First-principles data

r2SCAN gives Fe2Ge in P-3m1, No. 164 a closest Fe–Ge contact distance of 2.41 angstrom and a nearest-neighbour Fe–Fe distance of 2.53 angstrom.
r2SCAN gives W6Mo5Fe in P-1 a closest W–Mo contact distance of 2.70 angstrom, a nearest-neighbour W–W distance of 2.70 angstrom and a closest W–Fe contact distance of 2.71 angstrom.
r2SCAN gives La2Ni3PtSn4 in P-4m2 a closest Ni–Sn contact distance of 2.51 angstrom, a closest Pt–Sn contact distance of 2.64 angstrom and a closest La–Ni contact distance of 3.37 angstrom.
r2SCAN predicts that Zr2RhPt9 in P4/mmm, No. 123 has a closest Zr–Pt contact distance of 2.79 angstrom, a nearest-neighbour Pt–Pt distance of 2.81 angstrom and a closest Rh–Pt contact distance of 2.81 angstrom.
r²SCAN+rVV10 predicts that Cs4KNaSb2 in P-6m2, No. 187 has a closest K–Sb contact distance of 3.46 angstrom, a closest Na–Sb contact distance of 3.46 angstrom and a nearest-neighbour Cs–Cs distance of 3.96 angstrom.
r²SCAN+U gives NaTl4Np3O12 in I4/mmm, No. 139 a closest Np–O contact distance of 1.86 angstrom, a closest Na–O contact distance of 2.46 angstrom and a closest Tl–O contact distance of 3.06 angstrom.
r2SCAN predicts that Sr2CuAgP2 in P-6m2, No. 187 has a closest Ag–P contact distance of 2.47 angstrom, a closest Cu–P contact distance of 2.47 angstrom and a closest Sr–P contact distance of 3.22 angstrom.
r2SCAN predicts that Eu3NbN4 in Fmm2, No. 42 has a closest Nb–N contact distance of 1.93 angstrom and a closest Eu–N contact distance of 2.44 angstrom.
r2SCAN gives Sc7BiP5 in Cmcm, No. 63 a closest Sc–P contact distance of 2.55 angstrom and a closest Sc–Bi contact distance of 2.97 angstrom.
r2SCAN predicts that Sr3Ni4Si4 in Immm, No. 71 has a closest Ni–Si contact distance of 2.32 angstrom, a closest Sr–Ni contact distance of 3.10 angstrom and a closest Sr–Si contact distance of 3.14 angstrom.
r²SCAN+U predicts that AgCoPtO4 in Imma, No. 74 has a closest Co–O contact distance of 1.92 angstrom, a closest Pt–O contact distance of 2.04 angstrom and a closest Ag–O contact distance of 2.17 angstrom.
r2SCAN gives PuNi in Cmcm, No. 63 a nearest-neighbour Ni–Ni distance of 2.45 angstrom and a closest Pu–Ni contact distance of 2.81 angstrom.
r2SCAN gives Zr3Fe8Ga in P3m1, No. 156 a nearest-neighbour Fe–Fe distance of 2.46 angstrom, a closest Fe–Ga contact distance of 2.83 angstrom and a closest Zr–Fe contact distance of 2.84 angstrom.
r²SCAN+rVV10 gives Ba2PbSbAs in P2_1/m, No. 11 a closest Pb–As contact distance of 2.84 angstrom, a closest Pb–Sb contact distance of 2.98 angstrom and a closest Ba–As contact distance of 3.12 angstrom.
r²SCAN+rVV10 gives rock-salt TlI a closest Tl–I contact distance of 3.48 angstrom.
r2SCAN predicts that Ti2NbPt3 in Imma, No. 74 has a nearest-neighbour Nb–Nb distance of 2.74 angstrom, a closest Ti–Pt contact distance of 2.76 angstrom and a closest Ti–Nb contact distance of 2.80 angstrom.
r²SCAN+U gives Ba2NdWO6 in C2/m, No. 12 a closest W–O contact distance of 1.92 angstrom, a closest Nd–O contact distance of 2.33 angstrom and a closest Ba–O contact distance of 2.76 angstrom.
r2SCAN gives Ca7SnN6 in Ibam, No. 72 a closest Sn–N contact distance of 2.08 angstrom and a closest Ca–N contact distance of 2.31 angstrom.
r2SCAN gives CuGe13Si17P in Pm a closest Si–P contact distance of 2.27 angstrom, a closest Cu–P contact distance of 2.28 angstrom, a closest Cu–Si contact distance of 2.32 angstrom, a nearest-neighbour Si–Si distance of 2.34 angstrom and a closest Ge–Si contact distance of 2.38 angstrom.
r²SCAN+rVV10 gives C38H38O4 in P-1, No. 2 a closest H–O contact distance of 0.98 angstrom, a closest C–H contact distance of 1.08 angstrom, a nearest-neighbour C–C distance of 1.38 angstrom and a closest C–O contact distance of 1.42 angstrom.
r²SCAN+U gives Mg3NiO4 in Cmmm, No. 65 a closest Mg–O contact distance of 2.08 angstrom and a closest Ni–O contact distance of 2.11 angstrom.
r2SCAN gives Hg2CdO2(SO4) in P-1, No. 2 a closest S–O contact distance of 1.47 angstrom, a closest Hg–O contact distance of 2.00 angstrom and a closest Cd–O contact distance of 2.25 angstrom.
r²SCAN+U gives NaCu4F8 in C2/m, No. 12 a closest Cu–F contact distance of 1.96 angstrom and a closest Na–F contact distance of 2.34 angstrom.
r²SCAN+rVV10 predicts that C20H28MgNa2O26 in C2/m has a closest H–O contact distance of 0.97 angstrom, a closest H–C contact distance of 1.08 angstrom, a closest C–O contact distance of 1.22 angstrom, a nearest-neighbour C–C distance of 1.39 angstrom, a closest Mg–O contact distance of 2.03 angstrom and a closest Na–O contact distance of 2.28 angstrom.